Computed values

Formula & Symmetry & Method & Remark & Formation enthalpy [eV/atom] \\
\hline
cubic MnRhCoSi & No. 216 & OFR2 & - & -0.51 \\
monoclinic ordered Cs0.4Na0.6H & No. 12 & GGA-PBEsol & - & -0.19 \\
rhombohedral Na2HfI6 & No. 148 & r2SCAN+D3(BJ) & - & -1.49 \\
tetragonal MgLa2InN & No. 123 & GGA-PBEsol & - & -0.78 \\
monoclinic hafnium diselenide & No. 14 & rVV10 & doubtful: it includes the strain energy of another functional's geometry & -1.14 \\
tetragonal KrH2 & No. 136 & rVV10 & - & 0.01 \\
triclinic CdGa2S3Se & No. 1 & LDA & - & -0.76 \\
triclinic In2P2S2Te3Se3 & No. 1 & PET-OMAD-S+D3(BJ) (machine-learned potential) & doubtful: it relaxed to a cell whose proportions differ from the given one's by over 8% & -0.15 \\
LaAu2Ga2 & I4/mmm & r²SCAN & - & -0.73 \\
monoclinic Cd2Zn4SOTe4 & No. 5 & SCAN & doubtful: it includes the strain energy of another functional's geometry & -0.59 \\
tetragonal CaRhSi3 & No. 107 & r²SCAN & - & -0.64 \\
TiTaAlC & P-6m2 & GGA-PBEsol & - & -0.72 \\